Crystal & Symmetry & System & Functional & Remark & Result \\
\hline
interstitial H in amorphous In-Ga-Zn oxide (In:Ga:Zn = 4:2:3) & - & 168-atom sample no. 1 & DFT-r2SCAN & a learned potential made the glass; not checked against measurements & mean energy over all O sites, relative to the most stable form found (charge +1) 0.90 eV; standard deviation of the energy over all O sites (charge +1) 0.35 eV \\
ruthenium aluminide & Pm-3m, No. 221 & vacancy-assisted Pd migration, replacing ruthenium, with a ruthenium-site vacancy as its partner & PBEsol on r2SCAN geometries & not checked against measurements & solute-vacancy binding energy (positive if they attract) 0.13 eV \\